Relaxed structures from a DFT study of Si on Ti's site in a stack of amorphous HfO2 between TiN(001) electrodes

They can include metastable forms and reference structures, such as a clean host or a free molecule. Learned potentials proposed many of the starting structures, and made any amorphous part.

A periodic cell (Hf53N65O106SiTi64), relaxed in r2SCAN:
289
Lattice="10.79 0 0 0 10.79 0 -0.3902 -0.1193 27.2244" pbc="T T T"
Ti 2.406 0.708 0.05
Ti 1.631 4.924 0.049
Ti 5.708 5.714 0.028
N 7.781 6.144 0.043
N 1.155 6.937 0.026
Ti 3.251 7.343 0.046
N 9.434 8.641 0
N 0.329 0.307 0.06
N 4.489 1.155 0.053
Ti 6.544 1.673 0.068
N 8.634 1.983 0.067
Ti 10.698 2.301 0.085
Ti 8.167 4.063 0.063
Ti 9.85 6.553 0.08
Ti 7.327 8.132 0.065
Ti 0.76 9.033 0.103
Ti 4.875 9.879 0.078
Ti 9.082 10.764 0.115
N 2.406 0.731 2.137
Ti 4.48 1.145 2.133
N 6.551 1.572 2.139
N 10.708 2.386 2.128
Ti 2.007 2.795 2.084
N 4.063 3.225 2.089
Ti 6.128 3.627 2.083
N 8.207 4.056 2.13
Ti 10.296 4.467 2.087
N 1.581 4.871 2.078
Ti 3.635 5.302 2.084
N 5.718 5.713 2.094
Ti 7.791 6.135 2.133
N 9.869 6.54 2.139
Ti 1.158 6.938 2.133
N 3.238 7.368 2.109
Ti 5.32 7.795 2.132
N 7.378 8.208 2.123
Ti 9.451 8.609 2.084
Ti 2.825 9.444 2.055
N 4.886 9.867 2.142
Ti 6.95 10.301 2.079
Ti 0.332 0.329 2.161
Ti 8.631 1.981 2.151
N 0.747 9.031 2.16
N 9.046 10.7 2.154
Ti 1.587 4.871 4.149
Ti 10.705 2.387 4.236
N 1.987 2.81 4.224
Ti 4.058 3.232 4.231
N 6.133 3.637 4.211
Ti 8.203 4.055 4.23
N 10.293 4.465 4.22
N 3.646 5.296 4.217
Ti 5.716 5.708 4.221
N 7.802 6.129 4.234
N 1.161 6.95 4.225
Ti 3.23 7.382 4.228
N 5.314 7.791 4.215
Ti 7.394 8.205 4.243
N 9.462 8.62 4.248
N 2.822 9.449 4.246
Ti 4.881 9.858 4.247
N 6.967 10.278 4.242
N 0.33 0.317 4.27
Ti 2.398 0.729 4.272
N 4.475 1.151 4.255
Ti 6.553 1.561 4.262
N 8.626 1.972 4.253
Ti 9.878 6.549 4.258
Ti 0.753 9.039 4.261
Ti 9.053 10.683 4.28
N 1.579 4.883 6.249
N 4.049 3.225 6.335
Ti 6.13 3.612 6.323
N 8.224 4.043 6.336
Ti 10.329 4.466 6.323
N 5.727 5.708 6.299
N 9.887 6.533 6.342
Ti 1.155 6.899 6.324
N 3.239 7.371 6.317
Ti 5.338 7.808 6.299
N 7.404 8.199 6.341
Ti 0.324 0.338 6.381
N 2.385 0.766 6.377
Ti 4.459 1.171 6.394
N 6.548 1.555 6.352
Ti 8.614 1.979 6.359
N 10.694 2.393 6.382
Ti 1.961 2.869 6.382
Ti 3.636 5.27 6.357
Ti 7.824 6.114 6.351
Ti 9.482 8.604 6.391
N 0.746 9.027 6.363
Ti 2.81 9.468 6.433
N 4.889 9.872 6.355
Ti 6.967 10.272 6.386
N 9.046 10.687 6.392
Ti 5.787 5.736 8.346
Ti 3.281 7.329 8.284
Ti 2.37 0.682 8.445
Ti 6.568 1.55 8.406
Ti 4.087 3.337 8.393
N 6.14 3.631 8.403
Ti 8.15 3.976 8.395
Ti 9.906 6.548 8.396
N 1.222 6.652 8.413
N 5.327 7.792 8.411
Ti 7.38 8.206 8.398
Ti 0.728 9.098 8.418
Ti 4.925 9.797 8.402
N 8.582 1.95 8.53
Ti 10.64 2.381 8.505
N 1.898 3.146 8.467
N 10.361 4.475 8.457
N 3.703 5.353 8.52
N 7.85 6.101 8.486
N 2.825 9.39 8.549
Ti 9.043 10.677 8.467
N 0.325 0.332 8.586
N 4.431 1.195 8.557
N 9.516 8.596 8.581
N 6.96 10.234 8.578
Si 1.261 4.832 8.857
O 5.766 5.754 10.428
O 10.386 2.283 10.519
O 8.208 4.034 10.451
O 1.61 5.056 10.506
O 7.65 8.128 10.484
O 0.763 9.213 10.534
O 2.44 0.574 10.625
O 6.533 1.293 10.583
O 4.08 3.354 10.603
Hf 7.736 5.966 10.632
O 9.864 6.478 10.61
O 4.796 10.045 10.643
Hf 4.445 1.421 10.703
Hf 3.842 5.35 10.684
Hf 2.845 9.245 10.676
O 9.006 10.638 10.707
O 3.371 7.348 11.145
Hf 0.307 0.578 11.21
Hf 8.321 2.205 11.241
Hf 9.724 8.493 11.169
Hf 6.782 9.873 11.246
Hf 0.528 5.581 12.188
O 5.699 8.451 12.526
O 8.33 9.001 12.642
O 7.232 3.035 12.744
O 7.643 6.114 12.686
O 1.283 1.365 12.798
O 4.157 1.635 12.772
O 9.588 1.563 12.82
O 4.221 5.407 12.802
O 10.487 7.397 12.791
O 2.635 9.266 12.832
O -0.111 9.912 12.799
O 6.968 0.253 12.945
O 1.872 4.005 13.037
O 10.008 4.343 12.978
Hf 3.967 7.474 13.277
O 1.864 6.592 13.532
Hf 2.789 0.43 13.746
Hf 3.779 3.596 13.68
Hf 7.179 7.772 13.806
Hf 8.957 10.65 13.805
Hf 7.765 4.476 13.881
Hf 0.389 2.849 13.965
Hf 0.824 8.459 14.14
O 5.464 7.168 14.687
O 4.426 10.283 14.725
Hf 6.096 0.723 14.772
O 2.437 2.2 14.829
O 7.372 9.395 15.015
O 4.998 2.347 15.129
O 6.242 4.697 15.1
O 8.042 1.173 15.166
O 2.932 7.888 15.178
O 1.744 10.147 15.175
O 9.931 9.573 15.311
O 8.956 3.86 15.374
O 0.58 4.621 15.436
O 8.167 6.536 15.361
O -0.088 1.539 15.496
O 3.436 4.522 15.471
Hf 2.04 5.977 15.619
O 0.284 7.157 15.793
Hf 9.742 5.508 16.41
Hf 6.205 6.209 16.397
Hf 3.758 9.408 16.452
Hf 3.54 2.613 16.602
O 6.199 -0.036 16.733
Hf 9.03 2.286 16.652
Hf 0.406 10.624 16.654
Hf 8.015 9.618 16.936
O 3.285 0.666 17.069
O 4.79 7.76 17.123
O 9.334 0.414 17.409
O 7.356 2.415 17.67
O 10.193 3.633 17.703
O 7.68 5.263 17.7
O 2.099 6.371 17.685
O 1.976 9.292 17.712
O 5.015 5.196 17.806
O 7.257 7.87 17.843
O 4.936 2.515 18.036
O 2.369 3.601 17.984
O 10.129 9.099 17.988
O 1.021 1.095 18.125
O 10.056 6.409 18.274
Hf 0.796 7.746 18.536
O 4.487 9.88 18.483
Hf 5.953 0.825 18.673
Hf 6.396 3.853 18.687
O 7.567 10.409 18.849
Hf 3.29 5.229 18.955
Hf 2.678 0.109 19.058
Hf 0.684 2.884 19.123
Hf 5.385 8.097 19.058
Hf 8.316 6.517 19.411
Hf 9.52 10.384 19.6
O 9.741 1.601 19.79
O 3.797 7.049 19.933
O 6.828 2.122 20.074
O 6.382 6.629 20.089
O 0.707 10.04 20.105
O 4.437 1.007 20.192
O 4.697 4.22 20.228
O 7.626 4.544 20.234
O 8.647 8.48 20.191
O 1.957 1.638 20.421
O 2.066 4.364 20.405
O 1.151 7.09 20.398
O 10.344 3.824 20.552
O 5.957 9.344 20.61
O 3.057 9.646 20.76
Hf 8.537 2.808 20.869
O 9.368 6.254 21.198
Hf 3.436 2.849 21.492
Hf 0.447 5.36 21.511
Hf 5.75 5.372 21.684
Hf 1.507 -0.016 21.838
Hf 2.788 7.643 21.773
Hf 7.656 9.067 21.848
Hf 4.72 10.444 21.813
O 9.063 10.623 21.785
O 3.296 0.962 22.555
O 6.656 7.241 22.644
O 4.979 3.507 22.696
O 4.167 6.173 22.661
O 8.417 2.37 22.776
O 1.718 6.24 22.832
O 4.274 8.671 22.78
O 2.219 3.549 22.95
O 1.712 9.117 22.922
O 0.539 1.211 23.048
O 7.095 4.782 23.009
O 6.441 10.382 22.957
O 10.077 4.805 23.116
Hf 8.549 6.202 23.069
O 8.997 8.21 23.105
Hf 9.437 0.997 23.597
Hf 2.959 5.237 24.309
Hf 5.175 7.559 24.306
Hf 5.94 3.596 24.606
Hf 1.729 2.388 24.676
O 5.129 5.559 24.983
O 3.09 7.261 24.987
Hf 2.329 9.281 24.973
O 8.569 10.522 24.956
O 6.12 1.617 25.069
O 10.352 2.304 25.058
O 3.617 3.309 25.093
Hf 9.845 4.318 25.107
O 1.196 4.564 25.148
O 9.258 6.392 25.054
O 6.946 8.282 25.119
Hf 9.214 8.478 25.122
O 4.549 9.545 25.128
Hf 6.4 10.45 25.073
O 2.134 0.507 25.162
O 7.864 3.893 25.239
O 0.343 8.937 25.216
N 1.614 2.638 27.06
N 5.734 3.56 27.057
N 2.438 9.298 27.135
Ti 3.689 3.088 27.203
N 9.909 4.337 27.206
N 3.247 5.185 27.168
N 4.925 7.658 27.199
N 6.573 10.211 27.184
